Calculated properties

| Compound | Space group | Method | Density of states within about 0.2 eV of the Fermi level [states/eV per atom] |
|---|---|---|---|
| Ti2PtCuIn2 | P-6m2 | DFT-LDA | 0.766 |